At the GGA-PBEsol level, MgZnO2 (space group P-4m2) (+1.2% biaxial strain in the (001) plane) shows a hole eff. mass (directional harmonic avg.) of 0.824 m_e, an E(ε) − E(0) of 0.929 meV/atom and a mean biaxial stress (tension positive) of 1.053 GPa.